Relaxed structures from a DFT study of one Pb atom on free-standing monolayer GaSe with one Se vacancy in the upper face

They can include metastable forms and reference structures, such as a clean host or a free molecule. Learned potentials proposed many of the starting structures, and made any amorphous part.

A slab (Ga32PbSe31), relaxed in r2SCAN+rVV10:
64
Lattice="15.0029 0 0 -7.5014 12.9929 0 0 0 19" pbc="T T F"
Pb 7.498 10.885 6.268
Se -0.004 0.391 7.363
Se 3.737 0.005 7.908
Se 7.498 0.026 7.95
Se 11.259 0.007 7.904
Se 5.606 3.242 7.917
Se 9.392 3.243 7.917
Se -1.881 3.292 7.938
Se 1.876 3.29 7.94
Se 7.5 6.437 7.924
Se -3.714 6.473 7.913
Se 3.71 6.473 7.912
Se -0.002 6.551 7.903
Se -5.515 9.672 7.876
Se 5.51 9.674 7.878
Se -1.881 9.777 7.929
Se 1.876 9.777 7.928
Ga 1.766 1.042 8.987
Ga 13.228 1.044 8.986
Ga 5.599 1.093 9.095
Ga 9.397 1.094 9.094
Ga 3.738 4.325 9.104
Ga 7.499 4.259 9.089
Ga 11.26 4.325 9.104
Ga -0.003 4.393 9.085
Ga 5.604 7.462 9.1
Ga 9.396 7.463 9.101
Ga -1.87 7.607 9.091
Ga 1.866 7.607 9.09
Ga -0.003 10.847 9.092
Ga -3.723 10.88 9.119
Ga 3.716 10.883 9.117
Ga 7.498 9.625 9.623
Ga 1.345 1.02 11.442
Ga 13.65 1.025 11.44
Ga 5.518 1.094 11.528
Ga 9.48 1.095 11.527
Ga 3.724 4.328 11.527
Ga 7.498 4.292 11.523
Ga 11.274 4.328 11.527
Ga -0.002 4.425 11.515
Ga -1.883 7.632 11.527
Ga 1.88 7.633 11.526
Ga 5.635 7.637 11.546
Ga 9.366 7.637 11.548
Ga -0.001 10.865 11.518
Ga -3.822 10.857 11.553
Ga 3.819 10.859 11.55
Ga 7.506 11.136 11.558
Se 7.499 0.043 12.639
Se 3.481 0.068 12.559
Se 11.517 0.07 12.557
Se -1.821 3.224 12.599
Se 1.816 3.222 12.598
Se 7.5 6.486 12.636
Se 5.6 3.25 12.692
Se 9.397 3.251 12.691
Se -3.737 6.513 12.675
Se 3.734 6.515 12.673
Se -0.001 6.58 12.692
Se -1.895 9.812 12.668
Se 1.893 9.813 12.667
Se 5.645 9.777 12.726
Se 9.359 9.773 12.732
